r2SCAN gives a neutral vacancy on the Rb sublattice in rubidium hexachloroplumbate(IV) in Fm-3m (36-atom cell) a mean radial shift ⟨Δr⟩ of the defect's first neighbours (negative if inward) of 0.079 Å and a largest host-atom relaxation distance of 0.079 Å.
PBEsol gives the (100) surface of RbZrFeAs2 in I-4m2 (4.2 Å film) a surface energy γ of 0.84 J/m^2.
PBE gives a (101) slab of NiCoSi4 in P4/mmm (12.4 Å film) an avg. NN distance r_NN of 2.305 Å, a slab thickness between the outermost nuclei of 10.70 Å and a min. internuclear distance of 2.275 Å.
HSE06 predicts that a sheet of HfZrSeS3 has a calculated band gap E_g of 1.66 eV.
HSE06@PBE predicts that a film, in (110) orientation, of aluminium phosphide (about 12 Å thick, with N for the outermost P) has an ionization potential (IP) of 5.27 eV.
PBEsol predicts that a (010) slab of ordered Ta0.5Nb0.5P in Pc (9.4 Å film) has a workfunction of 4.04 eV.
PBEsol gives a (11-20) slab of NiCo in P-6m2 (6.1 Å film) a DOS near E_F (about ±0.2 eV) of 1.382 states/eV per atom, a spin polarisation near the Fermi level of -77.82 % and a largest on-site spin moment of 1.964 μB.
PBE predicts that PtHfGe2 in Pmn21 has a DOS near E_F (about ±0.2 eV) of 0.388 states/eV per atom.
LDA predicts that a (11-20) slab of PtK2C2 in P-3m1 (12.7 Å film) has an ionization potential (IP) of 2.52 eV.
PBE predicts that a nanosheet of Sc2SeTeS (remark: doubtful: it includes the strain energy of another functional's geometry) has an E_mix (reference: Sc2SeTe2 and Sc2SeS2 sheets of the same type) of 43.38 meV atom⁻¹.
PBEsol gives SnBaO2 in P21/c a calculated minimum direct band gap of 1.461 eV.
HSE06@PBE gives a (110) slab of zinc-blende Si0.5Ge0.5 (3.9 Å film, hydrogen-capped) a calculated minimum direct band gap of 2.862 eV.
SevenNet-0 (machine-learned potential) predicts that Ga substituting for Fe in Ni3Fe in I4/mmm (1 in 8) has a substitution energy E_sub of -0.68 eV.
PBE gives a (010) slab of AgCa in Cmcm (17.1 Å film) a workfunction of 2.70 eV.
r2SCAN gives an Al dopant on a Si site (site 2 of 2) in ordered Ge0.5Si2.5N4 in I-4 (20% Al) a net magnetic moment of the simulation cell (spin only) of 1 μB and a largest on-site spin moment of 0.102 μB.
PBEsol gives a nanosheet of ordered PbSe0.5S0.5 a m_h* (harmonic average over directions) of 0.132 m0.
PBE+D3(BJ) gives a nanosheet of ordered Hf0.75Zr0.25S2 in P-3m1 (2 layers) a cleaving energy of 0.44 J/m^2.
PBE+D3(BJ) gives a neutral vacancy on the H sublattice (next to 2 Cs and 4 Rb) in ordered Cs0.25Rb0.75H in Pm-3m (32-atom cell) a net magnetic moment of the simulation cell (spin only) of 1 μB and a largest on-site spin moment of 0.120 μB.
PBEsol gives a neutral vacancy on the P sublattice in ordered InAs0.75P0.25 in P-43m (32-atom cell) a calculated maximum gap around the Fermi energy of 0.416 eV and a calculated energy separation between the highest filled and lowest empty states of 0.000 eV.
LDA gives a neutral Hf interstitial in Sn2AgIrHf2 in R3m (24-atom cell) (remark: doubtful: the moment doesn't fit the electron count, so bands are partly filled on this k-mesh) a net magnetic moment of the simulation cell (spin only) of 1.408 μB and a largest on-site spin moment of 0.404 μB.
PBEsol gives the (101) surface of BaRu2P2 in I4/mmm (3.8 Å film) a surface energy γ of 1.58 J/m^2.
PBEsol gives Ti3GeO8 in P3m1 a V/N of 23.4 Å³/atom.
LDA gives a nanosheet of ordered FeS0.5Te0.5 in P21/m (1 layer) a workfunction of 4.60 eV.
PBE gives a neutral vacancy on the Sb sublattice (site 2 of 2) in CsSb2S4 in P-1 (28-atom cell) a mean radial shift ⟨Δr⟩ of the defect's first neighbours (negative if inward) of 0.339 Å and a largest host-atom relaxation distance of 1.414 Å.
PBE predicts that a (0001) slab of beta-tin(IV) nitride (3.4 Å film) has a calculated minimum direct band gap of 1.507 eV. In experiments on bulk Sn3N4 (γ, spinel, Fd-3m), the band gap is 1.55 eV.
PET-OMAD-S (machine-learned potential) predicts that SnSi2N4 in P21/m has a lowest ω_opt(Γ) (< 0 if imaginary) of 92.51 cm^-1.
LDA predicts that the (100) surface of Mn2Al5 in P4/mbm (13.2 Å film) has a magnetic moment per atom of 0.68 Bohr magnetons per atom.
PBE+D3(BJ) predicts that 2H-tin(IV) sulfide has a V/N of 22.5 Å³/atom.
SevenNet-0+D3(BJ) (machine-learned potential) gives a neutral vacancy on the Ti sublattice in TiGeO4 in Cmmm (24-atom cell, from the pure elements) a defect formation enthalpy ΔH_f of 14.73 eV.
r2SCAN gives SiGe7 in Cm an average distance from Si to its 4 nearest neighbors of 2.416 Å and an average distance from Ge to its 4 nearest neighbors of 2.445 Å.
LDA gives a (11-20) slab of ordered Cd0.5Zn0.5S in P3m1 (4.0 Å film) (remark: doubtful: it includes the strain energy of another functional's geometry) a surface energy γ of 0.40 J/m^2.
PBEsol predicts that a (11-20) slab of AuPt in P-6m2 (4.2 Å film) has an avg. NN distance r_NN of 2.646 Å, a slab thickness between the outermost nuclei of 2.800 Å and a min. internuclear distance of 2.502 Å.